Relaxed structures from a DFT study of these cases:
- TaCl5 adsorbed on a full inhibitor layer of butanethiol (bound by BuSH → C4H9S* + ½ H2; 6.1 per nm²) on bare W(110)
- the reaction TaCl5 → TaCl4* + Cl* at a full inhibitor layer of butanethiol (bound by BuSH → C4H9S* + ½ H2; 6.1 per nm²) on bare W(110)
- the reaction [C4H9S]* + TaCl5 → Cl* + [C4H9S]TaCl4 at a full inhibitor layer of butanethiol (bound by BuSH → C4H9S* + ½ H2; 6.1 per nm²) on bare W(110)
- TaCl5 adsorbed on a full inhibitor layer of butanethiol (bound by BuSH → C4H9S* + ½ H2; 6.1 per nm²), less one molecule per cell, on bare W(110)
- the reaction [C4H9S]* + TaCl5 → Cl* + [C4H9S]TaCl4 at a full inhibitor layer of butanethiol (bound by BuSH → C4H9S* + ½ H2; 6.1 per nm²), less one molecule per cell, on bare W(110)
- the reaction TaCl5 → TaCl4* + Cl* at a full inhibitor layer of butanethiol (bound by BuSH → C4H9S* + ½ H2; 6.1 per nm²), less one molecule per cell, on bare W(110)

They can include metastable forms and reference structures, such as a clean host or a free molecule. Learned potentials proposed many of the starting structures, and made any amorphous part.

A slab (C36Cl5H81S9TaW84), relaxed in r2SCAN+rVV10 with the first 42 atoms held:
216
Lattice="12.9382 0 0 -5.9863 11.47 0 0 0 32.5" pbc="T T F"
W 3.862 0.273 6
W 11.586 0.819 6
W 6.373 1.365 6
W 1.159 1.912 6
W 8.883 2.458 6
W 3.669 3.004 6
W -1.545 3.55 6
W 6.179 4.096 6
W 0.965 4.643 6
W 8.69 5.189 6
W 3.476 5.735 6
W -1.738 6.281 6
W 5.986 6.827 6
W 0.772 7.374 6
W 8.497 7.92 6
W 3.283 8.466 6
W -1.931 9.012 6
W 5.793 9.558 6
W 0.579 10.104 6
W -4.635 10.651 6
W 3.09 11.197 6
W 0 0 8.235
W 7.724 0.546 8.235
W 2.51 1.092 8.235
W 10.235 1.639 8.235
W 5.021 2.185 8.235
W -0.193 2.731 8.235
W 7.531 3.277 8.235
W 2.317 3.823 8.235
W 10.042 4.37 8.235
W 4.828 4.916 8.235
W -0.386 5.462 8.235
W 7.338 6.008 8.235
W 2.124 6.554 8.235
W -3.09 7.101 8.235
W 4.635 7.647 8.235
W -0.579 8.193 8.235
W 7.145 8.739 8.235
W 1.931 9.285 8.235
W -3.283 9.832 8.235
W 4.441 10.378 8.235
W -0.772 10.924 8.235
W 3.699 2.992 10.444
W -1.532 3.529 10.446
W 6.167 4.119 10.433
W 8.681 5.202 10.448
W -1.762 6.3 10.435
W 0.78 7.37 10.449
W 3.866 0.265 10.453
W 11.573 0.824 10.507
W 6.384 1.348 10.474
W 1.147 1.896 10.477
W 8.868 2.446 10.459
W 0.966 4.637 10.452
W 3.478 5.738 10.511
W 5.975 6.822 10.5
W 8.487 7.905 10.48
W 3.284 8.458 10.507
W -1.938 9.004 10.458
W 5.777 9.574 10.477
W 0.593 10.119 10.475
W -4.639 10.648 10.464
W 3.083 11.197 10.533
W 7.5 3.308 12.518
W 2.532 1.081 12.619
W 4.992 2.167 12.631
W 2.308 3.691 12.564
W 10.071 4.408 12.552
W -0.41 5.464 12.569
W -0.586 8.228 12.598
W 7.186 8.778 12.596
W -3.267 9.797 12.641
W 2.123 6.453 12.696
W 4.672 7.643 12.706
W 1.928 9.258 12.7
W -0.742 10.912 12.67
W 6.95 11.445 12.675
W 7.712 0.536 12.83
W 10.249 1.671 12.754
W -0.21 2.806 12.762
W 4.823 4.859 12.794
W 7.327 5.989 12.765
W -3.04 7.11 12.775
W 4.403 10.303 12.794
S 0.904 4.512 14.326
Cl 8.414 2.301 14.442
S 9.067 5.401 14.468
S 3.748 6.302 14.473
S 6.581 7.576 14.549
S -4.291 11.111 14.453
S 11.818 1.577 14.61
S 4.556 3.301 14.745
S -1.435 7.38 14.663
S 0.309 11.169 14.861
Cl 1.543 8.309 14.989
Ta 2.598 10.388 15.24
Cl 4.969 10.169 15.312
H 3.005 1.216 15.762
H 7.793 9.233 15.805
C 2.052 0.717 15.926
H 1.272 1.477 15.876
H 6.112 4.793 15.857
H 8.496 7.621 15.947
H -1.278 9.451 15.906
H 4.72 1.045 16.032
H 6.68 3.146 15.978
C 7.573 8.189 16.021
C 5.795 3.771 16.068
C 0.725 4.946 16.115
H -2.267 4.971 16.116
H 10.329 2.564 16.211
H -0.34 5.165 16.194
C 9.708 5.467 16.221
H 1.245 5.899 16.186
C 4.15 6.814 16.232
H 4.322 7.885 16.169
C -1.662 8.468 16.167
C 5.677 0.63 16.325
C 11.395 2.365 16.266
H -1.001 3.302 16.306
H 5.108 6.317 16.348
H -2.737 8.56 16.335
H 6.387 1.434 16.471
H -3.048 6.509 16.462
Cl 8.762 0.801 16.759
H 0.732 2.992 17.024
H 11.349 0.42 17.138
H 2.26 3.801 17.12
H 8.635 3.792 17.088
H -3.318 10.512 17.115
C 1.182 3.968 17.175
C -3.984 11.376 17.203
C 8.876 4.837 17.309
H -1.021 6.745 17.292
H 0.119 8.07 17.326
H -4.996 10.974 17.334
C 11.719 1.411 17.403
C 5.11 3.622 17.419
H 7.931 5.375 17.401
H 2.981 5.453 17.434
C 3.251 6.501 17.404
H 6.445 7.02 17.432
H 2.338 7.089 17.352
C -0.949 7.834 17.364
C 6.875 8.019 17.352
H 6.041 8.724 17.419
H 0.273 10.342 17.436
H -0.139 1.311 17.523
H 4.669 2.625 17.49
H 4.271 4.311 17.463
Cl 2.584 9.474 17.604
C -0.365 11.217 17.57
H -1.382 10.849 17.692
H 3.401 1.126 18.277
C 2.388 0.74 18.417
H -4.546 9.122 18.421
H 1.744 1.618 18.459
H 10.597 4.344 18.464
C 0.748 4.532 18.532
H -0.345 4.591 18.534
C 7.808 8.209 18.542
H 10.069 2.107 18.594
H 6.836 3.15 18.603
C 6.003 3.856 18.63
H 6.448 4.851 18.563
C 9.693 4.941 18.601
H 1.089 5.567 18.61
H 8.523 7.383 18.551
H 4.421 7.874 18.56
H 7.061 0.894 18.65
C 11.103 1.794 18.75
H -2.902 5.972 18.713
C 4.001 6.877 18.687
H -2.583 8.033 18.743
C -1.513 8.247 18.72
C 6.078 0.459 18.842
H 4.846 6.197 18.814
H -1.423 9.323 18.844
H 5.402 1.286 19.06
H -1.308 2.646 19.186
H 4.549 11.258 19.307
C 11.123 0.616 19.714
H 2.296 3.61 19.75
H -3.033 10.576 19.731
C -3.683 11.453 19.734
H 0.748 2.769 19.815
H 8.66 3.477 19.841
C 1.213 3.755 19.755
H -0.953 6.473 19.847
H 2.348 7.629 19.84
H 12.144 0.261 19.88
C 9 4.513 19.885
C 3.142 6.888 19.94
C -0.827 7.558 19.889
H 0.244 7.766 19.887
C 7.071 8.25 19.875
H 6.337 9.061 19.893
H 0.842 10.174 19.859
H -4.701 11.103 19.924
C 5.264 3.749 19.958
H 4.755 2.789 20.068
H 4.508 4.528 20.053
H 8.133 5.142 20.099
H 2.684 5.919 20.142
H 6.533 7.317 20.061
C 0.192 11.027 20.065
H -0.782 10.648 20.382
H 2.601 0.616 20.573
H 10.705 0.886 20.686
H 0.952 4.294 20.669
H 9.688 4.6 20.729
H 7.767 8.406 20.702
H 5.953 3.851 20.8
H 3.74 7.16 20.812
H -1.23 7.905 20.843
H 6.603 0.105 20.909

A slab (C36H81S9W84), relaxed in r2SCAN+rVV10 with the first 42 atoms held:
210
Lattice="12.9382 0 0 -5.9863 11.47 0 0 0 27.5" pbc="T T F"
W 3.862 0.273 6
W 11.586 0.819 6
W 6.373 1.365 6
W 1.159 1.912 6
W 8.883 2.458 6
W 3.669 3.004 6
W -1.545 3.55 6
W 6.179 4.096 6
W 0.965 4.643 6
W 8.69 5.189 6
W 3.476 5.735 6
W -1.738 6.281 6
W 5.986 6.827 6
W 0.772 7.374 6
W 8.497 7.92 6
W 3.283 8.466 6
W -1.931 9.012 6
W 5.793 9.558 6
W 0.579 10.104 6
W -4.635 10.651 6
W 3.09 11.197 6
W 0 0 8.235
W 7.724 0.546 8.235
W 2.51 1.092 8.235
W 10.235 1.639 8.235
W 5.021 2.185 8.235
W -0.193 2.731 8.235
W 7.531 3.277 8.235
W 2.317 3.823 8.235
W 10.042 4.37 8.235
W 4.828 4.916 8.235
W -0.386 5.462 8.235
W 7.338 6.008 8.235
W 2.124 6.554 8.235
W -3.09 7.101 8.235
W 4.635 7.647 8.235
W -0.579 8.193 8.235
W 7.145 8.739 8.235
W 1.931 9.285 8.235
W -3.283 9.832 8.235
W 4.441 10.378 8.235
W -0.772 10.924 8.235
W 11.59 0.819 10.449
W 8.857 2.475 10.423
W 3.858 0.272 10.463
W 6.371 1.357 10.456
W 1.156 1.915 10.485
W 3.686 2.999 10.457
W -1.514 3.555 10.472
W 6.174 4.12 10.5
W 0.968 4.624 10.497
W 8.685 5.197 10.466
W 3.475 5.733 10.492
W -1.745 6.287 10.458
W 5.99 6.835 10.489
W 0.76 7.36 10.477
W 8.483 7.913 10.489
W 3.283 8.46 10.476
W -1.931 9.01 10.458
W 5.788 9.566 10.463
W 0.577 10.095 10.468
W -4.619 10.639 10.451
W 3.091 11.191 10.468
W 7.731 0.566 12.633
W 10.16 1.637 12.58
W 7.519 3.202 12.641
W 10.016 4.369 12.58
W -3.05 7.154 12.635
W -0.567 8.205 12.636
W -0.764 10.921 12.642
W 6.967 11.417 12.583
W 2.529 1.088 12.672
W 5.001 2.183 12.668
W -0.275 2.653 12.736
W 2.301 3.77 12.653
W 4.819 4.922 12.693
W 2.131 6.598 12.676
W 4.626 7.688 12.661
W 7.153 8.751 12.697
W 1.929 9.302 12.666
W -3.273 9.853 12.684
W 4.442 10.373 12.661
W -0.422 5.478 12.78
W 7.338 6.042 12.825
S 11.472 0.722 14.332
S 0.69 4.061 14.394
S 8.494 4.468 14.442
S -1.475 6.911 14.532
S 0.821 10.612 14.492
S 4.369 3.445 14.653
S 3.524 6.683 14.666
S -3.731 11.192 14.735
S 6.855 7.517 14.772
H 8.072 0.993 15.524
H 3.073 8.873 15.602
H 10.084 3.292 15.7
H 0.195 8.128 15.804
H -1.538 10.953 15.771
C 7.26 0.351 15.88
H 3.81 1.123 15.946
H 5.807 4.973 15.885
H 8.877 6.867 15.943
H -4.221 8.632 15.873
C 3.559 0.062 16.025
H 6.357 0.962 15.972
H 6.357 3.285 16.024
C 9.519 4.186 15.972
H 10.207 5.037 15.979
C -0.852 7.89 16.008
C 3.555 7.976 15.998
H -1.437 8.813 15.965
C 5.489 3.944 16.071
C 8.184 7.699 16.069
H 4.623 8.177 16.124
C 11.171 0.89 16.162
C 0.584 4.292 16.202
H 10.082 0.904 16.256
H 11.553 1.884 16.407
H -0.478 4.46 16.395
H 1.131 5.223 16.378
H 2.181 2.974 16.766
H 5.387 10.319 16.792
H 6.891 11.226 16.799
H 0.597 2.234 16.852
C 1.141 3.165 17.042
C 5.821 11.298 17.025
H 2.558 10.562 17.058
H 8.131 3.163 17.242
C 1.603 11.09 17.163
C 8.793 4.031 17.285
H 3.811 4.409 17.315
H -2.065 6.74 17.347
C -1.051 7.15 17.314
C 2.94 7.474 17.297
H 1.865 7.687 17.314
H 0.847 10.314 17.338
C 4.727 3.81 17.375
H -0.366 6.303 17.375
H 3.039 6.383 17.354
H 6.785 6.843 17.444
C 7.503 7.674 17.429
H -3.263 10.125 17.419
C -2.963 11.181 17.403
H 4.402 2.77 17.498
H 8.157 4.901 17.473
H 2.111 0.285 17.602
H 6.907 8.584 17.555
H 10.388 2.95 18.24
H 8.498 1.235 18.256
H -1.019 10.908 18.276
C 7.643 0.559 18.367
H 6.75 1.196 18.359
C 9.798 3.855 18.425
H -2.427 4.688 18.408
H 9.083 6.628 18.433
H 3.648 9.17 18.42
C 11.588 0.182 18.496
H 4.305 1.029 18.521
C 1.035 3.561 18.516
H 5.792 5.301 18.486
H 4.664 7.751 18.533
C -0.84 8.034 18.536
C 3.618 8.08 18.523
H 0.145 8.511 18.479
H -1.571 8.843 18.516
C -1.947 11.437 18.514
H 6.477 3.697 18.623
C 5.531 4.243 18.597
C 8.465 7.515 18.603
H -3.78 8.362 18.629
H 10.512 0.232 18.699
H 11.97 1.194 18.672
H 1.583 4.5 18.665
H -0.013 3.784 18.753
H 2.605 2.268 19.232
H 7.326 10.572 19.248
H 0.994 1.576 19.383
H 5.805 9.69 19.373
C 1.567 2.502 19.464
C 6.258 10.678 19.46
C 1.746 11.295 19.698
C 9.147 3.772 19.799
C -0.957 7.255 19.839
C 2.942 7.703 19.832
H 0.889 10.63 19.832
H 2.648 10.681 19.758
H 8.461 2.924 19.863
C 4.797 4.031 19.913
H 3.818 4.516 19.906
H -0.209 6.458 19.886
H 7.063 6.543 19.943
H 2.874 6.617 19.936
H -1.943 6.79 19.93
C 7.766 7.38 19.95
H 1.926 8.101 19.879
H -2.685 9.964 19.937
C -2.434 11.027 19.899
H 8.574 4.676 20.016
H 4.634 2.967 20.106
H 2.657 0.111 20.184
H 7.202 8.279 20.201
H 7.749 0.522 20.539
H 1.523 2.832 20.505
H 6.151 11.005 20.497
H 9.897 3.653 20.585
H -0.812 7.9 20.709
H 3.49 8.086 20.696
H -1.672 11.213 20.659
H 5.365 4.435 20.755
H 8.484 7.204 20.754

A slab (C32Cl5H72S8TaW84), relaxed in r2SCAN+rVV10 with the first 42 atoms held:
202
Lattice="12.9382 0 0 -5.9863 11.47 0 0 0 32.5" pbc="T T F"
W 3.862 0.273 6
W 11.586 0.819 6
W 6.373 1.365 6
W 1.159 1.912 6
W 8.883 2.458 6
W 3.669 3.004 6
W -1.545 3.55 6
W 6.179 4.096 6
W 0.965 4.643 6
W 8.69 5.189 6
W 3.476 5.735 6
W -1.738 6.281 6
W 5.986 6.827 6
W 0.772 7.374 6
W 8.497 7.92 6
W 3.283 8.466 6
W -1.931 9.012 6
W 5.793 9.558 6
W 0.579 10.104 6
W -4.635 10.651 6
W 3.09 11.197 6
W 0 0 8.235
W 7.724 0.546 8.235
W 2.51 1.092 8.235
W 10.235 1.639 8.235
W 5.021 2.185 8.235
W -0.193 2.731 8.235
W 7.531 3.277 8.235
W 2.317 3.823 8.235
W 10.042 4.37 8.235
W 4.828 4.916 8.235
W -0.386 5.462 8.235
W 7.338 6.008 8.235
W 2.124 6.554 8.235
W -3.09 7.101 8.235
W 4.635 7.647 8.235
W -0.579 8.193 8.235
W 7.145 8.739 8.235
W 1.931 9.285 8.235
W -3.283 9.832 8.235
W 4.441 10.378 8.235
W -0.772 10.924 8.235
W 3.858 0.276 10.454
W 11.582 0.813 10.48
W 6.375 1.357 10.458
W 1.168 1.912 10.488
W 8.881 2.466 10.462
W 3.682 3.005 10.462
W -1.549 3.559 10.488
W 6.17 4.102 10.46
W 0.957 4.628 10.48
W 8.694 5.186 10.454
W 3.464 5.726 10.497
W -1.743 6.293 10.462
W 5.983 6.826 10.465
W 0.771 7.359 10.496
W 8.488 7.918 10.459
W 3.278 8.457 10.451
W -1.922 9.007 10.461
W 5.801 9.566 10.484
W 0.58 10.101 10.465
W -4.626 10.653 10.463
W 3.093 11.207 10.484
W 7.709 0.554 12.613
W 2.517 1.085 12.619
W 5.016 2.173 12.65
W -0.225 2.679 12.604
W 7.514 3.269 12.64
W 10.031 4.372 12.618
W 4.825 4.929 12.646
W 7.339 5.997 12.65
W 2.162 6.617 12.615
W -0.567 8.198 12.646
W 7.159 8.731 12.613
W -3.283 9.814 12.642
W 4.406 10.32 12.611
W -0.783 10.92 12.649
W -3.099 7.091 12.65
W 4.635 7.623 12.689
W 1.911 9.274 12.689
W 10.209 1.634 12.773
W 2.331 3.806 12.781
W -0.409 5.466 12.782
W 6.959 11.445 12.774
S 0.559 3.971 14.434
S 11.166 0.126 14.467
S 9.061 3.141 14.537
S 4.124 3.482 14.526
S -1.521 6.909 14.524
S 6.382 7.279 14.488
S 0.795 10.659 14.487
S -4.11 11.13 14.54
H 6.618 1.247 15.712
H 8.878 5.212 15.748
H 8.285 8.086 15.709
H 3.792 0.462 15.754
H 5.858 4.561 15.796
H -1.358 8.933 15.815
C 7.161 0.324 15.937
H 8.231 0.538 15.902
C 7.217 8.14 15.937
H 4.619 9 15.889
H 6.911 9.188 15.905
H 3.136 9.896 15.9
C 2.724 0.5 15.989
H 2.407 1.546 15.979
C 9.409 4.285 15.982
C 4.794 4.42 16.007
H 10.482 4.492 15.973
H 4.299 5.394 15.994
C -0.994 7.922 16.014
H 0.099 7.93 16
C 4.881 11.102 16.235
C 0.503 3.869 16.282
H 0.218 1.743 16.409
H -1.272 2.66 16.405
C 4.105 9.818 16.402
H 1.548 3.872 16.598
H 0.044 4.807 16.603
H 10.354 0.489 16.679
H 5.879 11.043 16.676
C -0.249 2.655 16.797
H 4.997 2.649 17.202
H 7.874 3.45 17.227
H 7.192 6.425 17.223
H -2.659 7.276 17.201
C 6.849 7.466 17.241
H -3.285 10.222 17.232
H -0.331 10.983 17.231
C 0.752 11.155 17.242
C 4.553 3.649 17.288
C 8.953 3.639 17.275
C -1.566 7.334 17.287
H 5.76 7.422 17.339
H 1.213 10.166 17.336
C -3.619 11.266 17.281
H 9.426 2.655 17.378
H 3.478 3.493 17.436
H -1.217 6.303 17.411
H -4.71 11.228 17.387
H 3.637 7.343 17.584
H 2.138 8.251 17.621
C 3.912 9.478 17.877
C 3.134 8.186 18.067
C -0.249 2.654 18.327
H 4.055 0.518 18.41
H 8.194 0.74 18.421
H 6.63 1.512 18.375
H 6.192 4.539 18.363
H 8.812 5.469 18.404
H 8.529 8.191 18.378
H -1.521 9.171 18.413
H 7.135 9.24 18.425
H 4.889 9.399 18.367
H 3.393 10.3 18.382
C 2.964 0.479 18.509
C 7.118 0.534 18.451
H 2.632 1.522 18.539
C 5.12 4.365 18.511
C 9.287 4.486 18.5
H 10.364 4.68 18.514
C -1.185 8.134 18.53
C 7.436 8.185 18.452
H 4.662 5.357 18.591
H -0.093 8.175 18.617
H 12.429 0.523 18.674
H 10.92 1.436 18.68
H 0.784 2.684 18.685
H -0.7 3.585 18.684
C 11.974 1.473 18.965
H 3.006 7.945 19.123
Cl 1.549 5.465 19.283
H 5.362 2.604 19.762
C 4.887 3.587 19.798
H 7.789 3.651 19.835
C 8.867 3.827 19.807
H 7.308 6.514 19.836
H -2.864 7.515 19.768
C -1.771 7.533 19.799
C 7 7.561 19.771
H -3.067 10.218 19.824
H -0.301 11.148 19.843
C -3.404 11.258 19.811
C 0.774 11.334 19.771
H 9.362 2.861 19.934
H -1.434 6.501 19.926
H 5.911 7.588 19.874
H 1.277 10.369 19.869
H -4.489 11.257 19.948
H 3.82 3.426 19.971
H 12.024 1.544 20.053
H 7.049 0.481 20.624
H 7.429 8.089 20.624
H 3.019 0.297 20.672
H 5.285 4.119 20.663
H 9.129 4.448 20.665
H -1.464 8.089 20.685
Cl 1.39 3.075 21.496
Ta 1.44 5.428 21.587
Cl 1.476 7.777 21.567
Cl -0.562 5.435 22.672
Cl 3.351 5.377 22.817

A slab (C32Cl5H72S8TaW84), relaxed in r2SCAN+rVV10 with the first 42 atoms held:
202
Lattice="12.9382 0 0 -5.9863 11.47 0 0 0 32.5" pbc="T T F"
W 3.862 0.273 6
W 11.586 0.819 6
W 6.373 1.365 6
W 1.159 1.912 6
W 8.883 2.458 6
W 3.669 3.004 6
W -1.545 3.55 6
W 6.179 4.096 6
W 0.965 4.643 6
W 8.69 5.189 6
W 3.476 5.735 6
W -1.738 6.281 6
W 5.986 6.827 6
W 0.772 7.374 6
W 8.497 7.92 6
W 3.283 8.466 6
W -1.931 9.012 6
W 5.793 9.558 6
W 0.579 10.104 6
W -4.635 10.651 6
W 3.09 11.197 6
W 0 0 8.235
W 7.724 0.546 8.235
W 2.51 1.092 8.235
W 10.235 1.639 8.235
W 5.021 2.185 8.235
W -0.193 2.731 8.235
W 7.531 3.277 8.235
W 2.317 3.823 8.235
W 10.042 4.37 8.235
W 4.828 4.916 8.235
W -0.386 5.462 8.235
W 7.338 6.008 8.235
W 2.124 6.554 8.235
W -3.09 7.101 8.235
W 4.635 7.647 8.235
W -0.579 8.193 8.235
W 7.145 8.739 8.235
W 1.931 9.285 8.235
W -3.283 9.832 8.235
W 4.441 10.378 8.235
W -0.772 10.924 8.235
W 3.277 8.456 10.449
W 3.858 0.276 10.454
W 11.582 0.812 10.483
W 6.375 1.357 10.46
W 1.168 1.912 10.488
W 8.881 2.467 10.462
W 3.682 3.004 10.461
W -1.549 3.559 10.488
W 6.171 4.102 10.46
W 0.957 4.628 10.481
W 8.694 5.186 10.455
W 3.464 5.726 10.497
W -1.743 6.293 10.461
W 5.983 6.825 10.465
W 0.77 7.359 10.497
W 8.489 7.918 10.46
W -1.922 9.007 10.46
W 5.802 9.566 10.484
W 0.579 10.101 10.465
W -4.626 10.653 10.462
W 3.093 11.207 10.484
W 7.71 0.553 12.616
W 2.516 1.086 12.62
W 5.018 2.172 12.649
W -0.225 2.679 12.601
W 7.513 3.269 12.641
W 10.032 4.371 12.62
W 4.827 4.93 12.646
W 7.339 5.996 12.649
W 2.163 6.618 12.613
W -3.099 7.092 12.649
W -0.566 8.2 12.646
W 7.158 8.731 12.615
W -3.282 9.813 12.641
W 4.404 10.316 12.609
W -0.784 10.92 12.648
W 4.634 7.623 12.688
W 1.911 9.274 12.688
W 10.207 1.633 12.772
W 2.333 3.803 12.782
W -0.412 5.466 12.783
W 6.961 11.443 12.773
S 0.561 3.974 14.428
S 11.165 0.124 14.464
S 9.055 3.135 14.539
S 4.121 3.48 14.525
S -1.519 6.906 14.521
S 6.377 7.273 14.488
S 0.79 10.655 14.487
S -4.111 11.124 14.541
H 3.791 0.469 15.748
H 6.608 1.241 15.711
H 8.279 8.09 15.702
H 5.836 4.598 15.789
H 8.853 5.202 15.751
H -1.312 8.924 15.818
C 7.152 0.319 15.937
H 8.222 0.535 15.906
C 7.21 8.147 15.928
H 4.621 9.005 15.91
H 6.905 9.195 15.886
H 3.137 9.901 15.906
C 2.723 0.5 15.986
H 2.399 1.544 15.977
C 9.399 4.282 15.983
C 4.777 4.428 16.005
H 10.469 4.504 15.967
H 4.256 5.389 15.998
C -0.976 7.902 16.016
H 0.117 7.88 16.007
C 4.881 11.113 16.233
C 0.505 3.876 16.275
H 0.221 1.75 16.408
H -1.269 2.665 16.385
C 4.104 9.829 16.411
H 1.55 3.875 16.593
H 0.048 4.814 16.597
H 10.351 0.503 16.667
H 5.878 11.06 16.676
C -0.251 2.663 16.788
H 5.028 2.66 17.195
H 7.886 3.413 17.233
H 7.18 6.442 17.225
H -2.663 7.289 17.189
C 6.839 7.484 17.237
H -3.265 10.223 17.232
H -0.343 10.972 17.224
C 0.739 11.148 17.24
C 8.96 3.634 17.279
C 4.566 3.651 17.288
C -1.571 7.328 17.284
H 5.75 7.444 17.334
H 1.203 10.161 17.336
C -3.611 11.263 17.28
H 9.462 2.665 17.392
H -1.241 6.291 17.414
H -4.702 11.212 17.385
H 3.496 3.475 17.45
H 3.65 7.365 17.649
H 2.145 8.265 17.63
C 3.906 9.509 17.89
C 3.132 8.217 18.099
C -0.263 2.668 18.318
H 6.208 4.557 18.346
H 4.054 0.544 18.404
H 8.169 0.748 18.424
H 6.595 1.5 18.378
H 8.754 5.465 18.395
C 7.428 8.209 18.443
H 8.521 8.215 18.367
H -1.51 9.166 18.408
H 7.126 9.262 18.413
H 4.881 9.441 18.386
H 3.383 10.337 18.38
C 2.964 0.484 18.508
C 7.094 0.528 18.452
H 2.612 1.521 18.543
C 5.138 4.379 18.502
C 9.266 4.501 18.497
H 10.335 4.737 18.507
C -1.188 8.125 18.529
H 4.674 5.368 18.578
H -0.096 8.152 18.625
H 12.463 0.534 18.674
H 10.932 1.41 18.674
H 0.766 2.723 18.683
H -0.738 3.592 18.667
C 11.984 1.475 18.96
H 2.984 8.003 19.157
Cl 1.59 5.447 19.274
H -2.883 7.515 19.748
H 5.402 2.632 19.77
C 4.917 3.611 19.798
H 7.81 3.601 19.835
C 8.877 3.838 19.811
H 7.303 6.543 19.833
C -1.791 7.532 19.794
C 6.995 7.589 19.766
H -3.043 10.214 19.809
H -0.316 11.115 19.835
C -3.385 11.252 19.809
C 0.756 11.32 19.769
H -1.456 6.501 19.932
H 5.907 7.616 19.871
H 1.275 10.363 19.868
H 12.032 1.551 20.047
H 9.426 2.905 19.956
H 3.854 3.44 19.976
H -4.468 11.244 19.959
H 7.016 0.469 20.625
H 7.426 8.121 20.616
H 3.046 0.286 20.668
H 5.314 4.156 20.656
H 9.096 4.487 20.661
H -1.494 8.092 20.681
Cl 1.445 3.029 21.457
Ta 1.429 5.381 21.575
Cl 1.412 7.73 21.579
Cl -0.608 5.324 22.591
Cl 3.306 5.362 22.858
